{"formula": "Zr", "sg": "Fm-3m", "xc": "PBEsol", "near-Fermi-level density of states (DOS, window half-width ≈ 0.4 eV) [states/eV per atom]": 1.399}
{"formula": "Mg2PdIn", "sg": "P4/mmm, no. 123", "xc": "MS2", "near-Fermi-level density of states (DOS, window half-width ≈ 0.4 eV) [states/eV per atom]": 0.332}
{"formula": "TlNiGaF6", "sg": "P312, no. 149", "case": "neutral lithium interstitial, simulation box of 27 atoms", "xc": "PBEsol", "total magnetization of the cell [Bohr magnetons]": 5, "largest atomic spin magnetic moment [Bohr magnetons]": 1.450}
{"formula": "Zr5Sn3P", "sg": "P63/mcm, no. 193", "case": "lead dopant on a tin site, site fraction 1/12", "xc": "r2SCAN", "ΔE_sub [eV]": 0.61}
{"formula": "CaCuAl", "sg": "Pnma, no. 62", "case": "(100) slab, thickness t = 14.0 Å", "xc": "GAM", "near-Fermi-level density of states (DOS, window half-width ≈ 0.2 eV) [states/eV per atom]": 0.471}
{"formula": "ZrMn6AlIn5", "sg": "P-6m2", "xc": "r2SCAN", "volume [Å^3/atom]": 18.7}
{"formula": "Mn2CoAl", "sg": "F-43m, no. 216", "case": "tungsten dopant on a manganese site (next to 4 Co and 4 Mn), site fraction 1/16", "xc": "r2SCAN+rVV10", "remark": "doubtful", "ΔE_sub [eV]": 0.82}
{"formula": "CaRuIrSi2", "sg": "I-4m2, no. 119", "xc": "r2SCAN", "formation energy [eV per atom]": -0.93}